Simulation summary

| formula | space group | functional | result |
|---|---|---|---|
| Cr1 Mn2 O5 | P2/c | r2SCAN+U shifted to the HSE06 gap | n (λ = 589 nm, E at 6° to c) 3.13; n(589 nm) nearly ⊥ bc 3.27; real part of the refractive index for E ∥ b at 589 nm 3.56 |
| Br3 Ga1 Li1 Na1 | P2_1/m | r2SCAN+rVV10 shifted to the HSE06 gap | n (λ = 589 nm, E at 27° to c) 1.94; 589 nm refractive index along an indicatrix axis inclined at 15° to a 1.98; real part of the refractive index for E ∥ b at 589 nm 1.98 |
| As3 Rb1 Zn4 | R-3m | r2SCAN shifted to the HSE06 gap | refractive index for 589 nm light polarised normal to the c axis 3.87; refractive index n in the crystallographic c direction at λ = 589 nm 3.76 |
| Ga2 Po1 Se2 | I4_1md | r2SCAN+rVV10 shifted to the HSE06 gap | refractive index for 589 nm light polarised normal to the c axis 3.12; refractive index n in the crystallographic c direction at λ = 589 nm 3.04 |